Calculated properties

## monoclinic H2CoO2 in Cm
DFT-LDA results
density of states within about 0.2 eV of the Fermi level: 0.497 states/eV per atom
spin polarisation near the Fermi level: -99.52 %
largest spin moment on one atom: 2.621 μB

## trigonal AuCuSnBi in P3m1, +2% biaxial strain in the (11-20) plane
GGA-PBE results
density of states within about 0.2 eV of the Fermi level: 0.441 states/eV per atom
mean Fermi velocity: 7.961 10⁵ m/s
energy relative to the unstrained cell: 4.666 meV/atom
mean in-plane stress, positive in tension: 1.573 GPa

## TaNbS5 in I4mm
r²SCAN results
density of states within about 0.2 eV of the Fermi level: 0.411 states/eV per atom

## hexagonal WTiP2Cl2 in P-6m2, on the lattice of WCrP2Cl2
DFT-LDA results
density of states within about 0.2 eV of the Fermi level: 0.731 states/eV per atom

## monoclinic ordered NiGe0.5Si0.5 in P2_1/m, at 5 GPa
PW91 results
density of states within about 0.2 eV of the Fermi level: 0.305 states/eV per atom

## orthorhombic GeTiCSn in Pmm2, +1% biaxial strain in the (001) plane
GGA-PBE results
density of states within about 0.2 eV of the Fermi level: 0.675 states/eV per atom
energy relative to the unstrained cell: 1.087 meV/atom
mean in-plane stress, positive in tension: 0.848 GPa

## B2 AuZn
DFT-LDA results
density of states within about 0.2 eV of the Fermi level: 0.228 states/eV per atom
mean Fermi velocity: 14.91 10⁵ m/s

## monoclinic PdNi3Ge2Si2 in Pm, -1% biaxial strain in the (001) plane
GGA-PBE results
density of states within about 0.2 eV of the Fermi level: 0.330 states/eV per atom
energy relative to the unstrained cell: 1.642 meV/atom
mean in-plane stress, positive in tension: -1.909 GPa

## Hf3ZrCN3 in Pm, +1.6% uniaxial strain along [100]
GGA-PBEsol results
density of states within about 0.2 eV of the Fermi level: 0.267 states/eV per atom
energy relative to the unstrained cell: 4.669 meV/atom
uniaxial stress, positive in tension: 8.209 GPa

## AgIn in Pm-3m
r²SCAN+D3(BJ) results
density of states within about 0.2 eV of the Fermi level: 0.365 states/eV per atom

## WTiS2Se2 in Cm
optB88-vdW results
density of states within about 0.2 eV of the Fermi level: 0.431 states/eV per atom

## tetragonal AgMg2OH3 in P4/mmm
TPSS results
density of states within about 0.2 eV of the Fermi level: 0.069 states/eV per atom

## PbSiCSn in R3m, at 3 GPa
GGA-PBE results
density of states within about 0.2 eV of the Fermi level: 0.306 states/eV per atom

## La2C2IBr, two-dimensional crystal
GGA-PBE results
density of states within about 0.2 eV of the Fermi level: 0.343 states/eV per atom

## body-centered cubic V, at 6 GPa
WC results
density of states within about 0.2 eV of the Fermi level: 1.657 states/eV per atom
mean Fermi velocity: 4.222 10⁵ m/s

## rhombohedral CuMnS2 in R-3m
GGA-PBEsol results
remark: not the ground state
density of states within about 0.2 eV of the Fermi level: 0.270 states/eV per atom
mean Fermi velocity: 6.313 10⁵ m/s
spin polarisation near the Fermi level: 98.43 %
largest spin moment on one atom: 4.291 μB

## cubic Cs2AuInBr6 in Fm-3m, at 1.5 GPa
GGA-PBEsol results
density of states within about 0.2 eV of the Fermi level: 0.159 states/eV per atom

## tetragonal WNi2 in I4/mmm
GGA-PBEsol results
density of states within about 0.2 eV of the Fermi level: 0.636 states/eV per atom
mean Fermi velocity: 1.752 10⁵ m/s

## NbO2, two-dimensional crystal
PW91 results
density of states within about 0.2 eV of the Fermi level: 0.755 states/eV per atom

## hexagonal CuAl in P-6m2, -1.5% uniaxial strain along [0001]
DFT-LDA results
density of states within about 0.2 eV of the Fermi level: 0.228 states/eV per atom
mean Fermi velocity: 8.561 10⁵ m/s
energy relative to the unstrained cell: 2.219 meV/atom
uniaxial stress, positive in tension: -3.776 GPa

## monoclinic Li2ScTaS4 in P2/m, -1.5% uniaxial strain along [010]
GGA-PBE results
density of states within about 0.2 eV of the Fermi level: 0.332 states/eV per atom
energy relative to the unstrained cell: 1.662 meV/atom
uniaxial stress, positive in tension: -2.073 GPa

## tetragonal Co2NiSi6 in I4/mmm
BLYP results
density of states within about 0.2 eV of the Fermi level: 0.263 states/eV per atom

## PbCdS2 in P4/mmm, on the lattice of SnCdS2
r²SCAN results
density of states within about 0.2 eV of the Fermi level: 0.101 states/eV per atom

## Ga-II in I-43d, +0.5% biaxial strain in the (111) plane
revPBE+D3(BJ) results
density of states within about 0.2 eV of the Fermi level: 0.395 states/eV per atom